Computed values

r2SCAN on HSE06 geometries gives Se on the O site (Se<sub>O</sub>) in baddeleyite (ZrO<sub>2</sub>) (charge -1, spin 1/2, on the O site with 3 Zr at a mean 2.09 Å, about C1 symmetry, nucleus: O with 4 Zr at 2.14 to 2.22 Å, 2.16 Å from the atom with the most spin) an oxygen-17 quadrupole coupling constant (QCC) of -0.91 MHz and a net unpaired spin inside the atomic Voronoi polyhedron of 0.033 electrons.